| Compound | Case | Method | Remark | Core-level C 1s binding-energy shift (relative to C bonded to 3 H and C in gaseous Hthd, a mean over 6 such atoms) [eV] |
|---|---|---|---|---|
| hydroxylated monoclinic HfO2(-111) surface (2.3 terminal OH/nm², 2.3 bridging OH/nm²) | C atom (bonded to 3 H and C; one of 6 alike) of intact adsorbed 2,2,6,6-tetramethyl-3,5-heptanedione (enol), areal coverage of 0.57 per square nanometer | HSE06 ΔSCF on r²SCAN+rVV10 geometries | not checked against measurements; at best metastable, as a reacted form is lower | -0.24 |